Relaxed structures from a DFT study of the reaction Si-N + HBr → Si-Br + H-N of one molecule with one Si-N bond in amorphous SiOCN with 11% H (modelled as Si40O40N18C10H14)

They can include metastable forms, forms that only their symmetry keeps from distorting, and reference structures, such as a clean host or a free molecule. Many lattices were held, and may come from another functional. Learned potentials proposed many of the starting structures, and made any amorphous part.

A cell of the film with the gas or its products, at a minimum along the reaction's path (1 Br, 10 C, 15 H, 18 N, 40 O and 40 Si atoms), relaxed in r2SCAN+rVV10:
124
Lattice="11.6475 0.0188 0.1176 0.0186 11.5256 -0.0268 0.1177 -0.0266 11.4698" pbc="T T T"
H 6.238 3.176 0.304
O 0.185 4.152 0.284
N 4.136 5.82 0.332
Si 7.483 5.088 0.358
Si 5.284 7.124 0.556
C 9.351 5.146 0.688
O 11.641 6.951 0.691
Si 8.096 7.848 0.708
O 7.486 9.34 0.668
O 0.108 0.801 0.823
Si 10.376 3.598 0.892
Si 8.148 10.827 0.891
N 6.894 6.613 0.957
H 3.731 8.916 0.955
N 6.635 3.726 1.075
Si 11.267 10.815 1.212
C 4.455 8.409 1.6
Si 3.452 5.174 1.785
O 1.842 5.294 1.753
N 9.671 10.516 1.774
H 5.167 9.182 1.902
O 7.234 0.097 2.009
Si 0.755 6.514 1.994
O 4.064 3.678 2.077
N 9.095 7.697 2.076
O 0.72 10.255 2.119
Si 9.424 6.029 2.342
Si 5.663 3.389 2.473
H 11.326 2.23 2.708
C 10.6 3.051 2.714
H 3.055 2.406 2.787
N 1.729 7.788 2.764
Si 9.552 9.152 2.853
O 5.714 1.861 3.02
O 3.906 6.119 3.015
Si 3.488 7.707 3.001
H 9.654 2.623 3.084
O 8.318 5.213 3.221
C 11.004 6.022 3.225
Si 0.873 9.191 3.309
Si 6.439 0.426 3.388
Br 2.34 1.369 3.506
O 5.402 10.704 3.611
O 5.966 4.401 3.709
N 10.911 8.812 3.846
O 8.301 9.362 3.877
Si 11.108 4.364 4.008
Si 7.073 5.441 4.231
O 6.725 7.041 4.23
N 3.933 8.373 4.51
O 1.607 9.973 4.514
H 1.706 3.685 4.599
Si 10.704 7.271 4.591
H 8.525 0.386 4.669
N 0.951 4.343 4.763
C 7.482 0.599 4.948
Si 7.75 8.182 4.87
Si 4.982 9.728 4.859
H 7.458 1.648 5.281
O 10.047 4.491 5.279
N 9.146 7.16 5.379
O 0.216 6.932 5.548
O 7.531 5.054 5.759
O 2.679 6.159 5.796
Si 1.152 5.633 5.875
C 6.609 9.276 5.878
N 3.96 10.609 5.942
Si 3.397 7.588 5.995
Si 2.276 10.204 5.952
Si 9.074 5.502 6.102
Si 7.108 11.078 6.436
O 4.782 7.253 6.738
O 1.423 11.403 6.702
N 2.379 8.7 6.867
Si 5.99 8.214 7.241
O 5.809 0.254 7.275
H 3.66 2.053 7.352
O 0.726 5.268 7.394
Si 4.584 10.762 7.55
O 8.222 11.108 7.61
N 9.584 5.295 7.73
H 2.292 3.077 7.837
C 2.866 2.179 8.102
O 6.908 7.1 8.053
Si 1.842 0.603 8.166
N 5.349 9.371 8.298
H 8.98 5.784 8.396
Si 11.117 5.026 8.502
Si 2.35 9.152 8.526
C 3.131 10.884 8.691
O 9.56 1.475 8.824
O 0.794 9.272 8.924
O 4.724 5.788 9.031
Si 8.907 11.498 9.021
O 10.029 10.33 9.124
N 11.606 3.527 9.273
Si 6.236 6.371 9.366
C 0.476 0.622 9.5
H 7.362 4.34 9.54
O 3.231 8.26 9.583
Si 10.805 2.052 9.697
Si 11.51 10.412 9.733
Si 3.545 2.363 9.842
O 11.101 6.07 9.764
Si 4.79 8.815 9.797
O 2.26 4.991 10.036
N 7.219 5.174 10.113
O 4.473 3.614 10.213
O 4.496 1.127 10.322
Si 3.885 5.131 10.257
Si 1.164 3.837 10.424
N 5.798 7.646 10.435
Si 3.756 11.223 10.378
H 6.96 11.301 10.545
C 7.985 0.111 10.706
N 2.113 2.456 10.846
O 4.786 10.082 10.832
H 7.914 1.19 10.899
O 9.285 7.56 10.945
Si 1.345 0.946 11.114
O 10.153 2.401 11.213
Si 10.477 6.433 11.212
O 11.484 9.983 11.29
O 2.525 11.368 11.422

A cell of the film after the reaction (1 Br, 10 C, 15 H, 18 N, 40 O and 40 Si atoms), relaxed in r2SCAN+rVV10:
124
Lattice="11.6475 0.0188 0.1176 0.0186 11.5256 -0.0268 0.1177 -0.0266 11.4698" pbc="T T T"
H 5.896 3.327 0.311
O 0.135 4.149 0.288
Si 7.44 5.141 0.362
N 4.09 5.79 0.384
Si 5.196 7.138 0.587
C 9.284 5.13 0.708
O 11.55 6.96 0.697
O 0.075 0.817 0.816
Si 8.015 7.874 0.769
O 7.412 9.374 0.805
Si 10.341 3.59 0.907
H 3.668 8.964 0.935
N 6.812 6.617 0.993
Si 8.109 10.861 1.017
H 7.228 2.845 1.093
N 6.544 3.615 1.068
Si 11.265 10.824 1.238
Br 4.514 1.188 1.496
C 4.383 8.464 1.597
O 1.768 5.345 1.772
N 9.67 10.478 1.777
Si 3.378 5.211 1.867
H 5.102 9.239 1.878
Si 0.684 6.556 2.002
N 9.039 7.678 2.107
O 7.387 0.212 2.213
O 0.692 10.346 2.203
O 3.903 3.755 2.287
Si 9.365 6.015 2.374
H 11.351 2.256 2.694
C 10.591 3.048 2.725
Si 5.414 3.168 2.652
N 1.657 7.837 2.759
Si 9.511 9.138 2.876
O 3.821 6.21 3.049
Si 3.418 7.786 3.008
H 9.677 2.571 3.115
O 8.26 5.167 3.218
C 10.953 6.026 3.239
Si 0.816 9.225 3.34
Si 6.617 0.453 3.638
O 6.11 2.028 3.631
O 5.837 4.464 3.621
O 5.532 10.747 3.753
N 10.862 8.813 3.873
O 8.249 9.334 3.888
Si 11.08 4.367 4.018
Si 6.979 5.403 4.198
O 6.682 7.018 4.216
H 1.784 4.022 4.338
N 3.896 8.411 4.522
O 1.57 9.979 4.534
Si 10.652 7.268 4.612
N 0.92 4.314 4.789
H 8.707 0.056 4.899
Si 7.694 8.149 4.877
Si 4.973 9.742 4.907
C 7.713 0.439 5.16
O 10.033 4.481 5.296
N 9.091 7.134 5.383
H 7.837 1.478 5.495
O 0.157 6.935 5.574
O 7.472 5.014 5.723
O 2.611 6.157 5.787
Si 1.088 5.629 5.895
C 6.578 9.217 5.927
N 3.91 10.629 5.946
Si 3.347 7.582 5.987
Si 2.234 10.204 5.966
Si 9.004 5.474 6.083
Si 7.117 10.969 6.569
O 4.723 7.201 6.725
O 1.344 11.394 6.686
N 2.331 8.686 6.865
O 5.785 0.202 7.291
H 3.499 2.092 7.257
Si 5.919 8.164 7.253
O 0.633 5.253 7.404
Si 4.523 10.751 7.553
N 9.489 5.278 7.724
H 2.096 3.065 7.757
O 8.114 10.912 7.839
C 2.727 2.211 8.031
Si 1.757 0.594 8.146
O 6.831 7.061 8.088
N 5.249 9.326 8.287
H 8.891 5.804 8.365
Si 11.016 5.018 8.508
Si 2.273 9.14 8.521
C 3.042 10.863 8.657
O 9.445 1.412 8.9
O 0.706 9.258 8.899
O 4.63 5.802 9.076
Si 8.809 11.439 9.19
N 11.497 3.522 9.286
Si 6.14 6.373 9.401
O 9.938 10.29 9.366
C 0.394 0.611 9.49
H 7.298 4.348 9.569
O 3.142 8.264 9.609
Si 10.717 2.028 9.712
Si 3.458 2.385 9.742
O 10.986 6.074 9.766
Si 4.705 8.815 9.801
Si 11.477 10.389 9.793
O 4.435 1.126 10.036
O 2.175 5.007 10.052
O 4.388 3.614 10.213
N 7.118 5.167 10.152
Si 3.796 5.13 10.3
Si 3.707 11.248 10.313
Si 1.091 3.831 10.412
N 5.719 7.654 10.467
H 6.852 11.343 10.713
N 2.049 2.455 10.787
O 4.735 10.111 10.792
C 7.886 0.132 10.851
H 7.842 1.217 11
O 9.176 7.565 10.984
Si 1.293 0.95 11.082
O 10.076 2.395 11.242
Si 10.387 6.446 11.223
O 11.591 9.958 11.348
O 2.468 11.369 11.346

A cell of the film with the gas or its products, at a minimum along the reaction's path (1 Br, 10 C, 15 H, 18 N, 40 O and 40 Si atoms), relaxed in r2SCAN+rVV10:
124
Lattice="11.6475 0.0188 0.1176 0.0186 11.5256 -0.0268 0.1177 -0.0266 11.4698" pbc="T T T"
H 6.289 3.155 0.323
O 0.187 4.171 0.289
N 4.139 5.839 0.337
Si 7.485 5.106 0.366
Si 5.286 7.143 0.564
C 9.353 5.165 0.694
O 11.642 6.971 0.696
Si 8.097 7.866 0.714
O 7.488 9.358 0.676
O 0.113 0.823 0.83
Si 10.379 3.617 0.898
Si 8.15 10.846 0.897
N 6.895 6.629 0.967
H 3.728 8.929 0.957
N 6.647 3.74 1.087
Si 11.269 10.838 1.22
C 4.455 8.429 1.605
Si 3.454 5.194 1.789
O 1.844 5.316 1.755
N 9.672 10.538 1.782
H 5.163 9.207 1.903
O 7.232 0.118 2.011
Si 0.757 6.535 1.999
O 4.065 3.699 2.082
N 9.098 7.716 2.081
O 0.721 10.278 2.128
Si 9.427 6.049 2.348
Si 5.664 3.409 2.478
H 11.334 2.252 2.712
C 10.605 3.071 2.72
H 3.058 2.427 2.791
N 1.73 7.809 2.769
Si 9.554 9.172 2.859
O 5.712 1.88 3.023
O 3.907 6.14 3.019
Si 3.489 7.728 3.007
H 9.661 2.639 3.089
O 8.322 5.234 3.228
C 11.008 6.042 3.231
Si 0.875 9.211 3.316
Si 6.438 0.446 3.392
Br 2.341 1.39 3.509
O 5.403 10.723 3.617
O 5.967 4.423 3.712
N 10.913 8.832 3.852
O 8.302 9.381 3.881
Si 11.112 4.384 4.013
Si 7.075 5.46 4.235
O 6.728 7.061 4.236
N 3.935 8.392 4.516
O 1.609 9.989 4.523
H 1.709 3.704 4.607
Si 10.707 7.291 4.596
H 8.525 0.405 4.671
N 0.955 4.364 4.768
Si 7.753 8.201 4.875
Si 4.984 9.747 4.866
C 7.483 0.619 4.951
H 7.46 1.668 5.283
O 10.051 4.511 5.284
N 9.149 7.179 5.385
O 0.22 6.952 5.553
O 7.533 5.072 5.763
O 2.684 6.177 5.804
Si 1.156 5.653 5.88
C 6.611 9.296 5.883
N 3.962 10.628 5.949
Si 3.402 7.607 6.003
Si 2.278 10.221 5.961
Si 9.076 5.521 6.106
Si 7.111 11.098 6.44
O 4.788 7.273 6.743
O 1.424 11.418 6.711
N 2.384 8.718 6.877
Si 5.995 8.234 7.247
O 5.813 0.273 7.281
H 3.66 2.072 7.354
O 0.727 5.288 7.399
Si 4.588 10.781 7.557
O 8.229 11.128 7.611
N 9.586 5.314 7.735
H 2.291 3.095 7.842
C 2.867 2.198 8.106
O 6.914 7.122 8.061
Si 1.845 0.621 8.174
N 5.353 9.391 8.305
H 8.985 5.81 8.399
Si 11.119 5.045 8.508
Si 2.356 9.171 8.536
C 3.135 10.904 8.698
O 9.565 1.493 8.83
O 0.801 9.29 8.937
O 4.727 5.816 9.038
Si 8.912 11.516 9.024
O 10.035 10.348 9.126
N 11.608 3.547 9.279
Si 6.24 6.393 9.374
C 0.48 0.641 9.508
H 7.369 4.364 9.544
O 3.239 8.282 9.595
Si 10.809 2.071 9.704
Si 11.514 10.432 9.741
Si 3.548 2.385 9.844
O 11.102 6.09 9.768
Si 4.798 8.837 9.805
O 2.261 5.014 10.041
N 7.221 5.194 10.12
O 4.474 3.638 10.208
O 4.5 1.151 10.326
Si 3.887 5.154 10.26
Si 1.167 3.858 10.429
N 5.805 7.668 10.444
Si 3.762 11.246 10.385
H 6.967 11.3 10.543
C 7.987 0.124 10.707
O 4.795 10.106 10.838
H 7.902 1.202 10.896
N 2.118 2.478 10.851
O 9.284 7.579 10.95
Si 1.35 0.968 11.121
O 10.154 2.42 11.219
Si 10.478 6.452 11.217
O 11.483 10.006 11.298
O 2.532 11.391 11.429

A cell of the film after the reaction (1 Br, 10 C, 15 H, 18 N, 40 O and 40 Si atoms), relaxed in r2SCAN+rVV10:
124
Lattice="11.6475 0.0188 0.1176 0.0186 11.5256 -0.0268 0.1177 -0.0266 11.4698" pbc="T T T"
N 4.233 5.802 0.131
H 6.351 3.119 0.224
O 0.248 4.134 0.295
Si 7.535 5.081 0.296
Si 5.317 7.069 0.496
O 7.515 9.321 0.621
C 9.39 5.135 0.715
O 0.083 6.8 0.677
Si 8.134 7.837 0.69
O 0.142 0.775 0.85
H 4.144 5.056 0.825
Si 10.427 3.596 0.916
N 6.94 6.594 0.902
Si 8.168 10.807 0.867
N 6.7 3.704 0.991
H 3.738 8.779 1.013
Si 11.286 10.784 1.205
C 4.469 8.246 1.635
N 9.687 10.51 1.769
O 4.139 3.738 1.948
O 7.246 0.045 1.992
H 5.164 9.016 1.986
N 9.098 7.701 2.086
O 0.744 10.161 2.074
O 1.765 5.049 2.196
Si 0.754 6.387 2.151
Si 5.71 3.382 2.374
Si 9.403 6.037 2.368
H 11.414 2.3 2.766
C 10.613 3.051 2.753
N 1.724 7.696 2.832
O 5.762 1.852 2.911
Si 3.136 4.578 2.945
Si 9.548 9.159 2.856
H 9.695 2.515 3.046
Si 3.483 7.573 3.046
O 8.288 5.234 3.23
Si 6.432 0.418 3.346
O 3.837 5.988 3.3
C 10.936 6.024 3.329
Si 0.876 9.14 3.309
O 5.99 4.389 3.626
O 5.362 10.722 3.578
N 10.898 8.82 3.861
O 8.286 9.377 3.864
Si 10.937 4.374 4.103
Si 7.024 5.467 4.211
O 6.68 7.071 4.167
N 3.907 8.383 4.496
O 1.596 9.98 4.487
Br 3.274 3.054 4.599
Si 10.633 7.311 4.647
H 8.499 0.413 4.656
Si 7.696 8.203 4.842
Si 4.943 9.747 4.831
C 7.45 0.612 4.922
N 0.719 4.396 4.936
H 7.406 1.664 5.243
H 1.088 3.52 5.295
O 9.793 4.415 5.293
N 9.067 7.184 5.404
O 0.122 7.019 5.641
O 7.397 5.136 5.78
O 2.586 6.212 5.794
C 6.567 9.301 5.846
Si 2.246 10.22 5.933
N 3.927 10.637 5.918
Si 1.051 5.726 5.961
Si 3.368 7.612 5.985
Si 8.957 5.527 6.14
Si 7.079 11.096 6.415
O 4.756 7.264 6.714
O 1.389 11.409 6.693
N 2.357 8.723 6.852
Si 5.968 8.228 7.208
O 5.781 0.264 7.259
H 3.654 2.005 7.338
O 0.731 5.346 7.492
Si 4.558 10.767 7.532
O 8.203 11.139 7.584
H 2.318 3.064 7.825
N 9.564 5.355 7.754
O 6.925 7.135 8.001
C 2.86 2.145 8.084
Si 1.821 0.59 8.164
N 5.328 9.379 8.274
H 9.023 5.923 8.414
Si 11.096 5.044 8.545
Si 2.335 9.149 8.514
C 3.112 10.875 8.686
O 9.551 1.487 8.837
O 4.781 5.767 8.898
O 0.78 9.266 8.915
Si 8.895 11.506 9
O 10.017 10.335 9.085
N 11.592 3.526 9.276
Si 6.265 6.373 9.308
H 7.485 4.393 9.448
C 0.463 0.616 9.504
O 3.226 8.233 9.542
Si 10.803 2.05 9.711
Si 11.491 10.407 9.715
Si 3.557 2.327 9.814
O 11.132 6.063 9.818
Si 4.782 8.795 9.77
O 2.287 4.952 9.946
N 7.292 5.197 10.046
O 4.501 3.583 10.09
Si 3.923 5.106 10.109
O 4.502 1.093 10.316
Si 1.194 3.825 10.403
N 5.819 7.644 10.384
Si 3.749 11.196 10.376
H 6.964 11.281 10.541
C 7.987 0.104 10.691
N 2.129 2.434 10.821
O 4.753 10.034 10.839
H 7.906 1.18 10.89
O 9.384 7.559 10.982
Si 1.35 0.935 11.111
O 10.186 2.396 11.243
Si 10.544 6.407 11.281
O 11.459 9.975 11.269
O 2.521 11.35 11.42

A cell of the film with the gas or its products, at a minimum along the reaction's path (1 Br, 10 C, 15 H, 18 N, 40 O and 40 Si atoms), relaxed in r2SCAN+rVV10:
124
Lattice="11.8071 -0.0246 -0.1788 -0.0242 11.4162 0.0065 -0.1796 0.0069 11.4107" pbc="T T T"
O 10.568 7.434 -0.157
Si 5.207 6.261 -0.05
O 5.89 7.773 -0.074
Si 10.05 10.172 -0.123
C 0.731 0.848 0.042
C 2.245 3.533 0.039
Si 7.703 4.824 0.334
C 3.318 6.63 0.339
Si 9.007 7.614 0.277
Si 10.775 3.986 0.462
H 3.822 10.643 0.528
N 1.531 9.4 0.63
C 4.263 9.653 0.62
O 4.029 1.345 0.756
N 6.105 5.154 1.043
Si 1.278 2.386 1.096
Si 2.948 8.465 1.115
Si 2.638 5.162 1.315
H 5.12 9.703 1.301
C 9.187 4.391 1.373
N 10.842 10.074 1.401
Si 0.687 10.723 1.361
H 7.965 0.009 1.483
O 11.752 3.131 1.496
H 9.046 3.457 1.935
N 9.163 7.764 1.97
H 9.299 5.197 2.111
Si 3.874 1.711 2.322
O 2.312 2.263 2.386
Si 5.397 4.313 2.409
O 3.862 4.829 2.367
H 0.326 5.424 2.403
H 8.313 7.96 2.497
Si 10.464 8.781 2.485
O 5.14 2.689 2.556
Br 7.131 11.102 2.625
C 1.371 5.573 2.667
O 2.702 8.137 2.689
O 0.015 7.966 2.848
O 1.271 11.144 2.829
Si 1.426 7.315 3.288
O 3.802 0.493 3.385
H 1.605 4.849 3.458
H 8.473 1.956 3.581
N 6.376 4.507 3.775
O 9.939 9.29 3.935
H 6.693 5.454 3.98
Si 2.344 0.103 4.064
H 9.319 3.404 4.137
C 8.641 2.6 4.455
H 1.664 2.358 4.57
O 10.339 0.333 4.856
O 1.523 7.625 4.891
O 2.56 10.128 4.885
Si 7.053 3.44 4.967
C 1.685 1.449 5.187
Si 10.435 10.167 5.185
H 0.627 1.195 5.325
Si 1.583 9.079 5.626
Si 9.545 1.531 5.656
O 6.025 2.376 5.669
H 8.868 7.65 5.746
O 0.132 9.778 5.712
O 7.477 4.504 6.088
H 0.72 6.387 6.154
N 8.091 7.165 6.186
O 9.48 9.821 6.45
O 8.48 0.783 6.646
O 10.685 2.291 6.55
O 9.95 5.105 6.614
Si 8.407 5.577 6.796
Si 2.327 1.991 6.868
N 0.745 5.732 6.928
N 6.802 9.828 6.921
O 3.892 1.629 7.004
O 2.365 3.616 7.044
Si 5.445 2.023 7.148
O 5.583 7.398 7.112
Si 7.034 8.123 7.147
O 2.06 8.759 7.113
O 3.567 5.948 7.238
Si 8.303 10.683 7.184
Si 2.203 5.137 7.566
Si 11.201 5.215 7.644
O 4.047 10.349 7.743
O 6.058 0.704 7.867
Si 11.505 2.185 7.953
Si 5.625 10.567 8.033
N 1.212 1.379 8.099
O 5.813 3.259 8.126
Si 4.591 6.749 8.233
O 7.993 5.437 8.353
Si 2.864 9.399 8.35
N -0.042 3.811 8.717
O 10.671 6.294 8.765
N 7.564 7.974 8.8
O 8.465 10.571 8.799
O 10.656 1.225 8.954
N 2.09 5.359 9.291
C 3.685 8.042 9.269
Si 7.302 6.427 9.436
N 1.763 10.268 9.385
Si 1.63 0.56 9.619
Si 5.837 3.957 9.579
C 5.515 5.774 9.557
Si 7.61 9.454 9.65
N 5.946 9.974 9.642
O 3.08 1.278 9.824
Si 0.989 4.312 10.11
Si 2.428 6.881 10.057
N 0.872 7.632 10.084
Si 11.301 6.621 10.226
O 11.045 9.854 10.165
Si 0.766 9.294 10.428
O 4.72 3.215 10.477
O 7.21 3.795 10.495
Si 4.853 8.949 10.52
Si 10.629 1.309 10.575
O 10.148 2.827 10.839
Si 3.462 2.378 10.947
N 7.989 6.32 11.001
O 9.464 0.324 11.12
N 8.467 9.212 11.098
N -0.181 5.133 11.158

A cell of the film with the gas or its products, at a minimum along the reaction's path (1 Br, 10 C, 15 H, 18 N, 40 O and 40 Si atoms), relaxed in r2SCAN+rVV10:
124
Lattice="11.8071 -0.0246 -0.1788 -0.0242 11.4162 0.0065 -0.1796 0.0069 11.4107" pbc="T T T"
Si 5.218 6.262 -0.076
Si 10.051 10.189 -0.132
C 0.741 0.853 0.005
C 2.254 3.536 0.002
Si 7.716 4.826 0.298
C 3.331 6.633 0.315
Si 9.015 7.618 0.261
Si 10.786 3.987 0.426
H 3.843 10.651 0.513
N 1.552 9.414 0.6
C 4.287 9.662 0.607
O 4.036 1.349 0.724
N 6.12 5.152 1.01
Si 1.288 2.39 1.06
Si 2.964 8.474 1.095
C 9.196 4.383 1.334
Si 2.652 5.159 1.286
H 5.138 9.707 1.299
Si 0.696 10.73 1.333
N 10.854 10.081 1.383
O 11.76 3.131 1.462
H 9.049 3.438 1.875
N 9.162 7.776 1.954
H 9.305 5.177 2.087
Si 3.882 1.719 2.29
O 3.88 4.815 2.329
O 2.322 2.278 2.35
Si 5.416 4.306 2.374
H 0.352 5.392 2.407
O 5.165 2.679 2.519
H 8.314 8.023 2.468
Si 10.488 8.772 2.453
C 1.399 5.561 2.653
O 2.714 8.138 2.665
O 0.032 7.934 2.763
O 1.278 11.153 2.802
Si 1.436 7.31 3.252
O 3.802 0.509 3.356
H 1.659 4.845 3.443
H 8.373 1.792 3.577
N 6.388 4.501 3.745
Br 6.7 10.129 3.744
O 10.023 9.248 3.932
Si 2.352 0.112 4.036
H 9.28 3.263 3.955
H 6.702 5.449 3.954
C 8.603 2.51 4.38
H 1.676 2.368 4.536
O 10.355 0.314 4.836
Si 7.062 3.414 4.92
O 1.503 7.645 4.852
O 2.569 10.139 4.859
C 1.693 1.461 5.156
Si 10.465 10.152 5.176
H 0.634 1.21 5.294
H 6.602 10.011 5.26
Si 9.55 1.516 5.613
O 6.019 2.377 5.638
H 8.76 7.608 5.55
Si 1.599 9.087 5.604
O 0.161 9.801 5.75
O 7.54 4.461 6.035
H 0.733 6.399 6.123
N 8.084 7.151 6.155
O 9.489 9.809 6.43
O 10.679 2.297 6.506
O 8.493 0.78 6.624
O 9.972 5.118 6.583
Si 2.333 2.002 6.838
Si 8.424 5.566 6.752
N 0.761 5.751 6.902
N 6.812 9.832 6.876
O 3.895 1.63 6.987
O 2.379 3.627 7.013
Si 5.447 2.03 7.118
O 5.578 7.43 7.097
Si 7.049 8.106 7.128
O 2.104 8.739 7.077
O 3.581 5.957 7.213
Si 8.337 10.687 7.168
Si 2.215 5.148 7.538
Si 11.217 5.232 7.616
O 4.054 10.355 7.721
O 6.069 0.707 7.831
Si 11.506 2.196 7.91
Si 5.624 10.58 8.024
N 1.215 1.391 8.065
O 5.823 3.265 8.092
Si 4.594 6.761 8.214
O 7.987 5.446 8.304
Si 2.87 9.4 8.327
N -0.033 3.819 8.679
O 10.678 6.302 8.742
N 7.579 7.979 8.773
O 8.457 10.57 8.776
O 10.661 1.231 8.911
N 2.099 5.367 9.263
C 3.691 8.051 9.254
N 1.759 10.272 9.346
Si 7.313 6.428 9.407
Si 5.844 3.963 9.546
C 5.524 5.781 9.528
Si 1.632 0.566 9.584
Si 7.619 9.452 9.639
N 5.956 9.97 9.613
O 3.088 1.276 9.79
Si 2.433 6.886 10.038
Si 0.998 4.316 10.076
N 0.878 7.637 10.065
Si 11.308 6.626 10.204
O 11.046 9.853 10.152
O 4.728 3.215 10.44
Si 0.769 9.301 10.405
Si 10.639 1.313 10.534
O 7.222 3.804 10.454
Si 4.86 8.952 10.503
O 10.167 2.835 10.793
Si 3.469 2.378 10.912
N 8.002 6.324 10.969
O 9.478 0.332 11.077
N -0.169 5.137 11.129
N 8.475 9.214 11.081
O 10.394 7.437 11.237
O 5.723 7.782 11.308

A cell of the film after the reaction (1 Br, 10 C, 15 H, 18 N, 40 O and 40 Si atoms), relaxed in r2SCAN+rVV10:
124
Lattice="11.8071 -0.0246 -0.1788 -0.0242 11.4162 0.0065 -0.1796 0.0069 11.4107" pbc="T T T"
O 10.546 7.318 -0.141
Si 10.036 10.11 -0.104
O 5.876 7.713 -0.032
C 0.755 0.785 0.051
C 2.306 3.472 0.061
Si 7.812 4.526 0.337
C 3.309 6.586 0.341
Si 8.983 7.512 0.3
H 5.614 4.066 0.405
Si 10.854 3.949 0.464
N 1.534 9.341 0.641
H 3.829 10.605 0.556
C 4.274 9.617 0.654
O 4.159 1.4 0.853
N 6.011 4.872 0.946
Si 1.302 2.312 1.092
Si 2.948 8.422 1.135
Br 7.409 2.127 1.239
Si 2.649 5.122 1.336
H 5.13 9.68 1.339
C 9.372 4.529 1.384
N 10.841 10.005 1.41
Si 0.677 10.655 1.381
O -0.004 3.103 1.677
H 9.513 5.516 1.84
N 9.159 7.718 1.993
H 9.299 3.783 2.179
Si 3.832 1.628 2.418
O 2.272 2.145 2.41
O 3.896 4.863 2.397
H 0.333 5.362 2.416
H 8.315 7.888 2.535
Si 10.455 8.734 2.506
Si 5.36 4.197 2.572
C 1.376 5.519 2.68
O 2.698 8.08 2.703
O 4.929 2.669 2.937
O 0.006 7.917 2.9
O 1.23 11.045 2.868
Si 1.424 7.259 3.309
O 3.76 0.342 3.388
H 1.612 4.799 3.475
H 8.553 1.952 3.598
N 6.433 4.495 3.82
O 9.908 9.259 3.946
H 6.743 5.443 4.024
Si 2.309 0.001 4.094
H 9.407 3.361 4.217
C 8.713 2.556 4.502
H 1.614 2.265 4.583
O 10.371 0.264 4.908
O 1.545 7.536 4.916
O 2.534 10.043 4.93
Si 7.123 3.386 4.989
C 1.667 1.366 5.21
Si 10.43 10.094 5.215
H 0.616 1.099 5.374
O 6.093 2.295 5.646
Si 9.587 1.474 5.7
H 8.865 7.612 5.748
Si 1.574 8.982 5.665
O 0.11 9.649 5.745
O 7.499 4.453 6.124
H 0.73 6.3 6.152
N 8.106 7.122 6.212
O 9.476 9.753 6.48
O 10.744 2.229 6.578
O 9.967 5.042 6.636
O 8.52 0.733 6.696
Si 8.43 5.535 6.818
O 3.914 1.54 6.937
Si 2.351 1.928 6.87
N 0.763 5.656 6.934
O 2.42 3.555 7.048
N 6.818 9.78 6.964
Si 5.46 1.95 7.098
O 5.587 7.37 7.114
O 3.57 5.926 7.22
Si 7.049 8.071 7.186
O 2.064 8.685 7.152
Si 8.32 10.631 7.226
Si 2.231 5.079 7.562
Si 11.224 5.145 7.659
O 4.055 10.304 7.769
O 6.064 0.665 7.885
Si 11.557 2.128 7.981
O 5.751 3.238 8.033
N 1.275 1.338 8.144
Si 5.635 10.523 8.061
Si 4.587 6.726 8.223
O 8.006 5.412 8.366
Si 2.869 9.357 8.373
N 0.008 3.753 8.735
O 10.687 6.218 8.78
N 7.552 7.906 8.846
O 8.479 10.504 8.838
O 10.699 1.169 8.969
N 2.14 5.307 9.289
C 3.694 8.004 9.291
N 1.766 10.217 9.406
Si 5.852 3.927 9.471
C 5.492 5.732 9.536
Si 7.307 6.349 9.49
Si 1.662 0.506 9.665
Si 7.615 9.391 9.684
N 5.952 9.927 9.67
O 3.134 1.178 9.915
Si 1.053 4.257 10.115
Si 2.426 6.838 10.055
N 0.873 7.58 10.085
Si 11.315 6.556 10.237
O 11.037 9.768 10.188
O 7.27 3.821 10.286
O 4.78 3.16 10.442
Si 0.761 9.239 10.44
Si 4.859 8.914 10.547
Si 10.645 1.256 10.591
O 10.2 2.789 10.848
Si 3.53 2.321 10.986
O 9.495 0.257 11.104
N 7.926 6.202 11.08
N 8.465 9.126 11.127
N -0.094 5.084 11.16
Si 4.985 6.239 11.3
